BiCoO3 [R-3] by r2SCAN+rVV10 -> volume per atom 14 Å^3/atom
RbFeCuAs2 [I-4m2] by DFT (r2SCAN) -> formation energy per atom -0.3 eV atom⁻¹